Calculated properties

## substitutional aluminum at the Hf site in the 180° polarization domain wall lying on (010) in Pca2_1 HfO2, with the tetragonal pattern kept and the polar layers in register, at -2% biaxial strain across the polar axis, charge -1, defect at (0, 0, 0) of the non-polar parent's cell, one defect per 52 Å² of wall, wall moving with oxygen staying in its cation tetrahedron
LDA on r2SCAN+rVV10 geometries results
remark: not checked against measurements; the wall slides freely from some places; a well on the path isn't counted; uncorrected for its images' field, which can attract the wall
E_a for domain-wall motion past the defect (overall, easy direction): 0.373 eV
maximum cumulative energy rise as the domain wall passes the defect, harder direction: 0.380 eV

## Mn in place of Ti paired with a vacancy of O at the head-to-tail 90° domain wall on (101) in tetragonal PbTiO3, charge 0, defect at (0.5, 0.5, 0.5) and (0.5, 0.5, 0) of the non-polar parent's cell, one defect per 89 Å² of wall
PBEsol on r2SCAN+rVV10 geometries results
remark: not checked against measurements; a lower bound
E_a for domain-wall motion past the defect (overall, easy direction): 0.345 eV
maximum cumulative energy rise as the domain wall passes the defect, harder direction: 0.362 eV
intrinsic domain-wall motion barrier (no defect) for the same wall area: 0.047 eV

## substitutional yttrium at the Hf site in the 180° polarization domain wall lying on (010) in Pca2_1 HfO2, with the tetragonal pattern kept and the polar layers in register, at +1% biaxial strain across the polar axis, charge -1, defect at (0, 0, 0) of the non-polar parent's cell, one defect per 53 Å² of wall, wall moving with oxygen staying in its cation tetrahedron
LDA on r2SCAN+rVV10 geometries results
remark: not checked against measurements; uncorrected for its images' field, which can attract the wall
E_a for domain-wall motion past the defect (overall, easy direction): 0.410 eV
maximum cumulative energy rise as the domain wall passes the defect, harder direction: 0.433 eV

## substitutional nitrogen at the O site in the 180° polarization domain wall lying on (010) in Pca2_1 Hf0.5Zr0.5O2, with the tetragonal pattern kept and the polar layers in register, cations ordered in planes that alternate along c, at -2% biaxial strain across the polar axis, charge -1, defect at (0.25, 0.75, 0.25) of the non-polar parent's cell, 3-fold O site, one defect per 53 Å² of wall, wall moving with oxygen staying in its cation tetrahedron
LDA on r2SCAN+rVV10 geometries results
remark: not checked against measurements; uncorrected for its images' field, which can attract the wall
E_a for domain-wall motion past the defect (overall, easy direction): 0.691 eV
maximum cumulative energy rise as the domain wall passes the defect, harder direction: 0.692 eV

## O vacancy at the 180° domain wall on (010) in polar orthorhombic (Pca2₁) HfO2, with the tetragonal pattern kept and the polar layers in register, at +1% biaxial strain across the polar axis, charge +2, defect at (0.25, 0.75, 0.25) of the non-polar parent's cell, 3-fold O site, one defect per 53 Å² of wall, wall moving with oxygen staying in its cation tetrahedron
r2SCAN on r2SCAN+rVV10 geometries results
remark: not checked against measurements; the wall slides freely from some places; uncorrected for its images' field, which can attract the wall
E_a for domain-wall motion past the defect (overall, easy direction): 0.843 eV
maximum cumulative energy rise as the domain wall passes the defect, harder direction: 0.864 eV

## iron–oxygen vacancy pair (Fe on the Ti site) located at the 180° (110) domain boundary in tetragonal PbTiO3, with a and b clamped to SrTiO3, charge +1, defect at (0.5, 0.5, 0.5) and (0.5, 0.5, 0) of the non-polar parent's cell, one defect per 91 Å² of wall
LDA on r2SCAN+rVV10 geometries results
remark: not checked against measurements; the wall slides freely from some places; uncorrected for its images' field, which can attract the wall; may not be converged with the cell's length
E_a for domain-wall motion past the defect (overall, easy direction): 0.558 eV
maximum cumulative energy rise as the domain wall passes the defect, harder direction: 0.845 eV